1. amorphous Ga-Zn oxide (Ga:Zn = 1:1), O atom (neighbours Ga at 1.87 Å (which has 4 O), Ga at 1.93 Å (3 O), Zn at 2.10 Å (4 O); 2.94 Å from the defect) at an O vacancy (charge 0; the missing O was bonded to 2 Ga and 1 Zn; nearest metals Ga at 1.2 Å, Ga at 1.6 Å, Zn at 2.1 Å, Zn at 2.8 Å and Ga at 3.2 Å): r2SCAN (remark: not checked against measurements; a learned potential made the glass; with the core hole its sign may differ) initial-state O 1s core-level binding energy shift relative to the O average in the defect-free film 0.23 eV, change in the atom's initial-state O 1s binding energy on introducing the defect -0.25 eV
2. amorphous InGaO_x (In/Ga = 1/2), O atom (bonded to 2 In and 1 Ga; 3.30 Å from the defect) at an O vacancy (charge +2; the missing O was bonded to 2 In and 1 Ga; nearest metals Ga at 2.2 Å, In at 2.5 Å, Ga at 2.5 Å, In at 2.9 Å and In at 3.5 Å): r2SCAN (remark: not checked against measurements; a learned potential made the glass; without the cell's charged background, about 0.2 eV higher per unit of positive charge; with the core hole its sign may differ) initial-state O 1s core-level binding energy shift relative to the O average in the defect-free film 0.32 eV, change in the atom's initial-state O 1s binding energy on introducing the defect 0.26 eV
3. amorphous phase of In-Ga-Zn-O with 3:2:1 cation stoichiometry, O atom (bonded to 1 In, 1 Ga and 1 Zn; 3.98 Å from the defect) at an O vacancy holding two H (charge 0; as two H on metals; the missing O was bonded to 2 In, 1 Ga and 1 Zn; nearest metals Zn at 1.7 Å, Ga at 2.0 Å, In at 2.8 Å, In at 2.8 Å and In at 3.2 Å): r2SCAN (remark: not checked against measurements; a learned potential made the glass; includes a lasting rearrangement of the glass; with the core hole its sign may differ) initial-state O 1s core-level binding energy shift relative to the O average in the defect-free film 0.03 eV, change in the atom's initial-state O 1s binding energy on introducing the defect 0.21 eV
4. amorphous phase of In-Ga-Zn-O with 5:1:3 cation stoichiometry, O atom (bonded to 2 In and 2 Zn; 3.15 Å from the defect) at an O vacancy holding one H (charge -1; as H on metal; the missing O was bonded to 3 In and 1 Zn; nearest metals In at 2.0 Å, In at 2.0 Å, Zn at 2.3 Å, In at 2.5 Å and In at 3.7 Å): r2SCAN (remark: not checked against measurements; a learned potential made the glass; it may ionize in a larger cell; metals trap two of the electrons, and in HSE06 such forms are almost never as stable as charge +1; without the cell's charged background, about 0.2 eV higher per unit of positive charge; with the core hole its sign may differ) initial-state O 1s core-level binding energy shift relative to the O average in the defect-free film -0.04 eV, change in the atom's initial-state O 1s binding energy on introducing the defect -0.10 eV
5. amorphous phase of In-Ga-Zn-O with 3:1:2 cation stoichiometry, O atom (bonded to 2 In and 1 Ga; to 3 In and 1 Ga without the defect; 2.38 Å from the defect) at an O vacancy (charge +2; the missing O was bonded to 2 In, 1 Ga and 1 Zn; nearest metals In at 2.0 Å, Ga at 2.1 Å, In at 2.6 Å, Zn at 2.8 Å and Zn at 3.2 Å): r2SCAN (remark: not checked against measurements; a learned potential made the glass; includes a lasting rearrangement of the glass; without the cell's charged background, about 0.2 eV higher per unit of positive charge; with the core hole its sign may differ) initial-state O 1s core-level binding energy shift relative to the O average in the defect-free film 0.29 eV, change in the atom's initial-state O 1s binding energy on introducing the defect 0.33 eV
6. amorphous In-Zn oxide (In:Zn = 2:1), O atom (bonded to 4 In; 3.55 Å from the defect) at interstitial H (charge -1; as a hydroxyl; nearest metals Zn at 2.4 Å, In at 2.6 Å, In at 2.7 Å, Zn at 2.8 Å and In at 2.9 Å): r2SCAN (remark: not checked against measurements; a learned potential made the glass; it may ionize in a larger cell; metals trap two of the electrons, and in HSE06 such forms are almost never as stable as charge +1; includes a lasting rearrangement of the glass; without the cell's charged background, about 0.2 eV higher per unit of positive charge; with the core hole its sign may differ) initial-state O 1s core-level binding energy shift relative to the O average in the defect-free film 0.19 eV, change in the atom's initial-state O 1s binding energy on introducing the defect 0.58 eV
7. amorphous phase of In-Ga-Zn-O with 2:3:1 cation stoichiometry, O atom (bonded to 3 In; 3.01 Å from the defect) at interstitial H (charge +1; as a hydroxyl; nearest metals Zn at 2.5 Å, In at 2.7 Å, Zn at 2.7 Å, In at 2.8 Å and Ga at 3.1 Å): r2SCAN (remark: not checked against measurements; a learned potential made the glass; includes a lasting rearrangement of the glass; without the cell's charged background, about 0.2 eV higher per unit of positive charge; with the core hole its sign may differ) initial-state O 1s core-level binding energy shift relative to the O average in the defect-free film -0.57 eV, change in the atom's initial-state O 1s binding energy on introducing the defect 0.04 eV
8. amorphous Ga-Zn oxide (Ga:Zn = 1:5), O atom (bonded to 1 Ga and 2 Zn; 2.62 Å from the defect) at an O vacancy holding one H (charge +1; as H on metal; the missing O was bonded to 1 Ga and 3 Zn; nearest metals Zn at 1.9 Å, Ga at 2.0 Å, Zn at 2.0 Å, Zn at 2.4 Å and Zn at 3.1 Å): r2SCAN (remark: not checked against measurements; a learned potential made the glass; without the cell's charged background, about 0.2 eV higher per unit of positive charge; with the core hole its sign may differ) initial-state O 1s core-level binding energy shift relative to the O average in the defect-free film -0.42 eV, change in the atom's initial-state O 1s binding energy on introducing the defect -0.20 eV